Computed values

SbB2N3 (space group Cmc21, No. 36); PBEsol; density of electronic states g(E) within roughly 0.4 eV on either side of the Fermi level: 0.179 states/eV per atom
ZrTi3O8 (space group C222), +2.4% biaxial strain in the (010) plane; PW91; electron effective mass m*: 0.63 m_0
rhombohedral barium titanium oxide (space group R3m, No. 160), +2% uniaxial deformation along [0001], cell otherwise fixed; PBEsol; calculated smallest valence-to-conduction band gap at the same k-point: 3.216 eV; vs experiment: unstrained BaTiO3 (tetragonal, P4mm): smallest direct gap = 3.05 eV (single crystal, 298 K, from k^2 extrapolation, optical absorption edge)
Cd3ZnS4 (space group P-43m), +1% biaxial strain in the (001) plane, other dimensions held; PET-OMat-S (machine-learned potential) (remark: without LO-TO splitting); highest phonon wavenumber at q = 0 (without LO–TO splitting): 273 1/cm
Zn3CdMg2Se6 (space group P3m1, No. 156); MACE-MPA-0 (machine-learned potential); formation energy from the elements: -0.9 eV/atom
CuAuBi2S4 (space group Pm, No. 6), biaxial ε∥ = +0.75%, (001) plane; PBEsol; average volume per atom: 22 Å3/atom
Al3In3P4As2 (space group Cm, No. 8), biaxial ε∥ = +1.6%, (010) plane; HSE06@PBE; calculated electronic band gap: 1.9 eV
InBi (space group P4/nmm); PBE (remark: doubtful: the k-mesh, or the interpolation on it, may be too coarse); ⟨vF⟩: 6.189 10⁵ m/s
LaLuAl2O6 (space group Pmma); PBE0@PBE; calculated electronic band gap: 6.8 eV
NaAuTe4 (space group P2/c, No. 13); PET-MAD-S 1.6 (machine-learned potential) (remark: doubtful: it relaxed to a cell whose proportions differ from the given one's by over 8%); formation energy from the elements: -0.3 eV/atom
wurtzite beryllium telluride (space group P63mc, No. 186), biaxial ε∥ = -1.5%, (0001) plane; GW (G0W0 from PBEsol) (remark: doubtful: the step to a band edge, which was taken from another method's bands, may not hold here); calculated electronic band gap: 2.7 eV; vs experiment: unstrained BeTe (zinc blende, F-43m): band gap = 2.8 eV (300 K, indirect, optical reflection)
Pb3Mg2S4Se (space group Imm2, No. 44), biaxial ε∥ = +3%, (001) plane; PBEsol; length of lattice vector a: 4.077 Å; cell parameter along the b axis: 5.957 Å; cell parameter along the c axis: 19.87 Å; density: 6.039 g/cc; mean nearest-neighbor separation: 2.757 Å; minimum first-shell distance around Pb: 2.821 Å
MoSTe, two-dimensional structure, +2% uniaxial strain along the shortest lattice vector, other dimensions fixed; r2SCAN; electron effective mass m*: 0.56 m_0
rock-salt InN (space group Fm-3m), +1.6% uniaxial strain along [001], other dimensions held; MACE-MPA-0 (machine-learned potential); minimum optical phonon frequency ω_min at the Γ point (imaginary modes negative): 133.7 1/cm
ordered Sn0.75Ge0.25O2 (space group Cm, No. 8); optB88-vdW (remark: doubtful: it includes the strain energy of another functional's geometry); formation energy from the elements: -1.7 eV/atom
MoZrSe4 (space group P-6m2, No. 187), constrained to the ZrMoS4 lattice; LDA; density of electronic states g(E) within roughly 0.2 eV on either side of the Fermi level: 0.295 states/eV per atom
SnNi4Hf (space group F-43m, No. 216), biaxial ε∥ = +2%, (001) plane; r2SCAN; density: 10.86 g/cc; mean nearest-neighbor separation: 2.539 Å; minimum first-shell distance around Hf: 2.801 Å; maximum first-shell Hf–neighbour separation r_max: 2.980 Å; lattice strain Δd/d0 of the (001) planes: -2.083 %
SnMn3O (space group P-4m2, No. 115); optB88-vdW; net magnetization: 0.0 μB per atom
TiGeSi2O8 (space group P3m1), at 15 GPa; rSCAN; mh* (harmonic average over directions): 1.741 m_0
BiMgCs (space group P4/nmm, No. 129); r2SCAN; mh* (harmonic average over directions): 0.450 m_0; GH: 10.67 GPa; VRH Young's modulus: 26.51 GPa; C11: 42.90 GPa; C12: 5.77 GPa
As, sheet; PBEsol; electron affinity (EA): 3.8 eV
AlY3O6 (space group Cm, No. 8); PBE; formation energy from the elements: -3.3 eV/atom
ReVS2Te2 (space group P-6m2, No. 187), biaxial ε∥ = -1.5%, (0001) plane; PBE+D3(BJ); density of electronic states g(E) within roughly 0.2 eV on either side of the Fermi level: 0.494 states/eV per atom; strain energy per atom: 5.893 meV per atom; average of the two in-plane principal stresses (tension taken as positive): -3.329 GPa
tellurium (Te) (space group Pm-3m, No. 221); PW91+SOC; density of electronic states g(E) within roughly 0.2 eV on either side of the Fermi level: 0.595 states/eV per atom; ⟨vF⟩: 13.88 10⁵ m/s
SnHfSe4 (space group Imma, No. 74); PBEsol; minimum optical phonon frequency ω_min at the Γ point (imaginary modes negative): 12.99 1/cm
YAgCs2Cl6 (space group Fm-3m, No. 225), biaxial ε∥ = +2%, (001) plane; PBEsol; strain energy per atom: 2.562 meV per atom; average of the two in-plane principal stresses (tension taken as positive): 0.699 GPa
ordered PbS0.5Se0.5 (space group R3m, No. 160); r2SCAN (remark: doubtful: it includes the strain energy of another functional's geometry); formation energy from the elements: -0.5 eV/atom
Zr2Hf2N3 (space group R3m, No. 160), biaxial ε∥ = +1.6%, (0001) plane; PBE; density of electronic states g(E) within roughly 0.2 eV on either side of the Fermi level: 0.654 states/eV per atom; strain energy per atom: 8.443 meV per atom; average of the two in-plane principal stresses (tension taken as positive): 6.022 GPa
WVZr (space group Imma, No. 74), biaxial ε∥ = -1.5%, (001) plane; PET-MAD-S 1.6 (machine-learned potential); average volume per atom: 17 Å3/atom
ordered Hf0.5Zr0.5O2 (space group I-4m2, No. 119), constrained to the HfTiO4 lattice; PBEsol (remark: without LO-TO splitting); highest phonon wavenumber at q = 0 (without LO–TO splitting): 759 1/cm
BiSnSbTe4, two-dimensional structure; PBE0@PBE; calculated smallest valence-to-conduction band gap at the same k-point: 1.554 eV
AgW3 (space group Cmmm, No. 65); PBEsol; length of lattice vector a: 3.185 Å; cell parameter along the b axis: 4.387 Å; cell parameter along the c axis: 9.116 Å; density: 17.20 g/cc; mean nearest-neighbor separation: 2.710 Å; minimum first-shell distance around W: 2.710 Å